Computed values

According to RPBE//rev-vdW-DF2, α-Ta5Si3 (remark: not checked against measurements) has a harmonic ΔG of formation at 200 °C of -0.579 eV/atom, a harmonic ΔG of formation at 300 °C of -0.574 eV/atom and a harmonic ΔG of formation at 400 °C of -0.568 eV/atom.
According to r2SCAN, barium-doped ZrO2 in the polar Pca2_1 phase, Ba on 6.25% of cation sites with compensating V_O on 3.12% of O sites ((001) epitaxial film, 0% biaxial strain, alloy modeled by one Zr30Ba2O62 SQS) (remark: not checked against measurements) has an a of 5.331 Å, a lattice constant b of 5.072 Å and a unit-cell edge c of 5.160 Å.
According to DD-PBE0 on HSE06 geometries, a B_Si-N_Si pair in Si-I (charge -1, spin 1/2, about C3v symmetry, nucleus: Si with 4 Si at 2.36 to 2.39 Å, 8.16 Å from the atom with the most spin, mean of 6 alike) (remark: sensitive to the k-mesh; rough, as it's sensitive to the k-mesh; the isotropic part lacks core polarization) has a ²⁹Si a_iso of -7.19 MHz and a ²⁹Si dipolar hyperfine coupling T (A∥ = a_iso + 2T) of -0.13 MHz.
At the PBEsol on HSE06 geometries level, a S_O center in bixbyite In2O3 (charge +3, spin 1/2, about C1 symmetry, nucleus: O with 1 S at 1.59 Å and 2 In at 2.42 to 2.44 Å, 1.59 Å from the atom with the most spin) (remark: this charge is never the stable one) shows a ¹⁷O hyperfine coupling (Axx + Ayy + Azz)/3 of -8.76 MHz, an electron–nuclear dipolar coupling constant T for ¹⁷O (A∥ = A_iso + 2T) of -32.7 MHz, a CQ(¹⁷O) of -8.69 MHz and a spin-up minus spin-down electron count in the atom's Voronoi cell of 0.192 electrons.